InCu5 (P-62m) by r2SCAN meta-GGA => interband ε_2 at 3 eV 6.3, interband ε_2 at 5 eV 6.7
InRu2Sc (Fm-3m) by r2SCAN meta-GGA => interband ε_2 at 0.5 eV 113, interband ε_2 at 0.75 eV 47, interband ε_2 at 1 eV 34, interband ε_2 at 1.25 eV 18, interband ε_2 at 1.5 eV 8.4, interband ε_2 at 2 eV 11
Sc4BBr5 (C2/m) by r2SCAN meta-GGA => interband ε_2 at 3 eV 2.9, interband ε_2 at 5 eV 2.4
ZrNiCu (I4mm) by r2SCAN meta-GGA => interband ε_2 at 0.5 eV 1.1, interband ε_2 at 0.75 eV 16, interband ε_2 at 1 eV 21, interband ε_2 at 1.25 eV 12, interband ε_2 at 1.5 eV 9.6, interband ε_2 at 2 eV 24
AlAg2CuY4 (R-3m) by r2SCAN meta-GGA => interband ε_2 at 0.5 eV 69, interband ε_2 at 0.75 eV 31, interband ε_2 at 1 eV 19, interband ε_2 at 1.25 eV 15, interband ε_2 at 1.5 eV 13, interband ε_2 at 2 eV 12
antifluorite Ir2P by r2SCAN meta-GGA => interband ε_2 at 3 eV 16, interband ε_2 at 5 eV 9.3
Mg2Rh5Ge (Pbam) by r2SCAN meta-GGA => interband ε_2 at 3 eV 12, interband ε_2 at 5 eV 5.1
CsCl-type WTa by r2SCAN meta-GGA => interband ε_2 at 3 eV 17, interband ε_2 at 5 eV 22